Calculated properties

| Crystal | Symmetry | System | Theory | Nearest B–Nb separation [Å] | off-centre distance of boron from the closest ideal nitrogen site (vacated) [Å] |
|---|---|---|---|---|---|
| Nb4N3 | I4/mmm | B trapped at a vacancy of N, the lowest of the inequivalent N sites, B next to 6 Nb | r2SCAN meta-GGA | 2.15 | 0.00 |